{"formula": "CaSb2SnO6", "sg": "R3, No. 146", "case": "sheared by +2.25% between the [1-100] and [0001] axes", "xc": "DFT (r2SCAN)", "remark": "doubtful", "lowest ω_opt(Γ) (< 0 if imaginary) [cm-1]": 35.42, "mean electronic dielectric constant ε∞": 3.765, "static refractive index n(0) averaged over directions": 1.940}
{"formula": "RuIr3", "sg": "Pm-3m", "xc": "r2SCAN+SOC", "N(E) within ~0.2 eV of EF [states/eV per atom]": 0.912, "average vF [10⁵ m/s]": 6.130, "relative total energy (I4/mmm phase taken as zero) [meV atom⁻¹]": 1.21}
{"formula": "Na3In3Se4S2", "sg": "C2/m, No. 12", "xc": "DFT (PBEsol)", "heat of formation [eV/atom]": -0.83}
{"formula": "Mg4ZnCdS6", "sg": "C2/m, No. 12", "xc": "DFT (PBEsol)", "computed band gap [eV]": 1.57}
{"formula": "Sr2CaMg6Sb6", "sg": "P-31m", "xc": "DFT (r2SCAN)", "average volume per atom [A^3/atom]": 29.8}
{"formula": "Zr4TeSe7", "sg": "P3m1, No. 156", "xc": "DFT (LDA)", "N(E) within ~0.4 eV of EF [states/eV per atom]": 0.171}
{"formula": "palmierite-type Ba3V2O8", "case": "-1.5% uniaxial strain parallel to [1-100]", "xc": "PET-OMAD-S (machine-learned potential)", "elastic strain energy [meV atom⁻¹]": 0.816, "σ_uniaxial (tensile > 0) [GPa]": -1.116}
{"formula": "Ti5MoAl2C4", "sg": "P-3m1, No. 164", "xc": "HISS", "average volume per atom [A^3/atom]": 12.3}
{"formula": "MgCdSSe", "sg": "Pmm2, No. 25", "xc": "DFT (r2SCAN)", "remark": "without LO-TO splitting", "highest phonon wavenumber at q = 0 (without LO–TO splitting) [cm-1]": 334}
{"formula": "Hf2InN", "sg": "R3m, No. 160", "xc": "PET-OMat-S (machine-learned potential)", "remark": "without LO-TO splitting", "highest phonon wavenumber at q = 0 (without LO–TO splitting) [cm-1]": 503}
{"formula": "LaPd4Zn", "sg": "F-43m, No. 216", "xc": "N12", "average volume per atom [A^3/atom]": 17.9}
{"formula": "BeCuF4", "sg": "P21/c", "xc": "MS2", "maximum local spin moment [μB]": 0.798}